First-principles data

Q: What does r2SCAN give for CdNiSn2N4 (space group P2221) (2 + 2 superlattice)?
A: The mean separation ⟨d⟩ between cadmium and its 4 closest neighbors is 2.244 angstrom.

Q: What does HSE06 give for MgCdAt4 (space group P2221) (m/n superlattice, m = 2, n = 2)?
A: The mean separation ⟨d⟩ between cadmium and its 4 closest neighbors is 2.905 angstrom.

Q: What does r2SCAN give for Mg2Zn2Cd2S4TeSe (space group Cm) (2 + 2 superlattice)?
A: The mean separation ⟨d⟩ between cadmium and its 4 closest neighbors is 2.591 angstrom and the mean separation ⟨d⟩ between zinc and its 4 closest neighbors is 2.444 angstrom.

Q: What does HSE06 give for Mg2Cd2Hg2S4TeSe (space group Cm) (m/n superlattice, m = 1, n = 1)?
A: The mean separation ⟨d⟩ between cadmium and its 4 closest neighbors is 2.616 angstrom and the mean separation ⟨d⟩ between mercury and its 4 closest neighbors is 2.615 angstrom.